Calculations on the initial uptake of MoCl5 after the inhibitor acetylacetone (enol) (100 Pa; a layer with a one-molecule gap in each cell wherever it stays) on clean Mo(110) versus hydroxylated monoclinic ZrO$_{2}$($\bar{1}$11) with bridging OH at 4.5 per nm² (precursor at 10 Pa) with transition-state theory on r²SCAN+rVV10 (no better than guessing on published processes) (remark: this method missed its lab check on sticking probabilities; first steps on ideal surfaces, not a film's selectivity; the limits are for a further step that takes 1 s or no time; this approach missed its lab check on selectivity; uptake on Mo(110) may be too high; uptake on ZrO2 may be too high) yield a lower limit of log10 of the uptake rate on Mo(110) over that on ZrO2 (400 °C) of 0.0, a lower limit of log10 of the uptake rate on Mo(110) over that on ZrO2 (550 °C) of 0.0, a upper limit of log10 of the uptake rate on Mo(110) over that on ZrO2 (400 °C) of 4.0 and a upper limit of log10 of the uptake rate on Mo(110) over that on ZrO2 (550 °C) of 4.6.